When an In atom (bonded to 6 O at 2.09 to 2.31 Å) in InGaZnO4 quenched into the amorphous state at 3 K ps⁻¹ (quenched sample no. 2, free of defects) is calculated with LAK on r2SCAN geometries (remark: such values missed their lab check, which had only other elements; a learned potential made the glass), the ¹¹⁵In C_Q is -182 MHz.